According to r²SCAN, AgBiSb2Te4 in Fmmm has a calculated Eg of 0.00 eV.
According to HSE, Fe2YO in Imma, No. 74 has a calculated Eg of 0.00 eV.
At the PBE0-1/3 level, Mo2Br7Cl in Cm, No. 8 shows a calculated Eg of 1.70 eV.
According to HSE, Co4Ga3Ge in P4/mmm, No. 123 (P = 10 GPa) has a calculated Eg of 0.00 eV.